orthorhombic palladium monogermanide
functional: rev-vdW-DF2
enthalpy of formation: -0.45 eV/atom